At the PBEsol level, cubic K2ZnZrO4 [F-43m] (at a pressure of 6 GPa) shows a calculated minimum vertical band gap of 2.318 eV.